DFT results

Task: estimate the r²SCAN+rVV10 result for C15H14BrN2O3V (space group Pc).
Answer: volume 10.2 Å³/atom